Crystal; Space group; Case; Method; Formation energy per atom [eV/atom]
Fe2La; Fd-3m, #227; FM; PBEsol; 0.1
PbSnSTe; R3m, #160; -; PET-OMAD-S (machine-learned potential); -0.2
ThCr2Si2-type Co2LaSi2; -; -; PET-OMat-S (machine-learned potential); -0.7
Ge5STe4; I4/mmm, #139; -; vdW-DF-C09; -0.2